Simulation summary

Q: What does DFT (r2SCAN) give for LaRh2GaSi [P4/nmm]?
A: The states at the Fermi level per eV per atom of its element (La 5d) is 0.88, the states at the Fermi level per eV per atom of its element (La 4f) is 0.11, the states at the Fermi level per eV per atom of its element (Rh 4d) is 0.50, the states at the Fermi level per eV per atom of its element (Ga 4s) is 0.075, the states at the Fermi level per eV per atom of its element (Ga 4p) is 0.70 and the states at the Fermi level per eV per atom of its element (Si 3p) is 0.36.

Q: What does r2SCAN+rVV10 give for monoclinic C$_7$H$_7$MgNO$_6$ [C2/c, #15]?
A: The hole density of states mass is 7.7 m_e, the effective density of valence states at 300 K is 5.4e+20 per cm³ and the distance to the next valence band is 0.00 eV.

Task: estimate the DFT (r2SCAN) result for L21 Co$_2$VSi (remark: metallic, and in good metals electrons carry most of the heat).
Answer: electronic thermal conductivity by Wiedemann Franz at 300 K (PBEsol) 11 W/(m K), bulk over shear modulus 2.20, longitudinal sound speed 7.29 km/s, transverse sound speed 3.88 km/s, mean sound speed 4.33 km/s, Debye temperature 578 K and minimum lattice thermal conductivity 1.7 W/(m K)

Q: What does DFT (r2SCAN) give for hexagonal Hf$_3$Zr$_3$FeSn$_2$ [P$\bar{6}$2m, #189]?
A: The plasma frequency is 3.08 eV, the rms Fermi velocity is 3.23 ×10⁵ m/s, the resistivity times mean free path is 17.7 ×10⁻¹⁶ Ω m², the lowest plasma frequency is 1.57 eV, the highest plasma frequency is 4.85 eV and the resistivity times mean free path along best axis is 7.44 ×10⁻¹⁶ Ω m².

Q: What does r2SCAN+rVV10 give for CsKHgS2 [Cmme]?
A: The field gradient Vzz (Cs) is 3.32 ×10²¹ V/m², the field gradient's asymmetry (Cs) is 0.37, the quadrupole coupling size (Cs) is 0.275 MHz, the highest NQR line (Cs) is 0.058 MHz, the field gradient Vzz (K) is 1.49 ×10²¹ V/m² and the field gradient's asymmetry (K) is 0.05.

Q: What does r2SCAN+U give for monoclinic TlCr$_2$HfO$_8$ [P2/c, #13]?
A: The mean Bader basin volume (Tl) is 30.1 Å³, the mean Bader basin volume (Cr) is 7.6 Å³, the mean Bader basin volume (Hf) is 10.1 Å³ and the mean Bader basin volume (O) is 17.4 Å³.

Task: estimate the DFT (r2SCAN) result for monoclinic CaTi$_2$F$_{10}$ [C2, #5].
Answer: mean electron effective mass 14.00 m_e

Q: What does DFT (r2SCAN) give for monoclinic K$_2$PbCdO$_4$ [P2/m, #10]?
A: The nearest neighbours (Pb–O) is 2.15 Å, the nearest neighbours (Cd–O) is 2.35 Å and the nearest neighbours (K–O) is 2.65 Å.